Simulation summary

crystal & case & theory & remark & harmonic wavenumber (intensity-weighted mean) [cm-1] & harmonic wavenumber with D in place of H [cm-1] \\
\hline
α-quartz SiO$_{2}$(10$\bar{1}$0) with 7.6 vicinal silanols per nm² & band of the Si-O stretch of OH bonded to Hf and Si (2 modes per cell) at the reacting site after the step O-H* + HfCl4 → O-HfCl3* + HCl, cell area 1.3 nm² & r2SCAN+rVV10 & such values missed their lab check in r2SCAN+rVV10; the product may have lower forms & 889 & 886 \\